First-principles data

SiH2CH3 on O-precovered (13.4 O/nm²) Ru/Si-terminated CsCl-type RuSi(110), 0.97 nm² cell | rev-vdW-DF2 (remark: the surface itself rearranges; the layer rearranges into a lower form than its reference; the layer has a lower arrangement that the search missed; may include a further rebuilding of the surface) | d_min(Si–Ru), adsorbate Si to surface Ru 2.45 Å | d_min(Si_ads-Si_surf) 2.90 Å | C–H bond distance in the adsorbate 1.10 Å | C–Si bond distance in the adsorbate 1.88 Å | d_max(Si-H) within the adsorbate 1.51 Å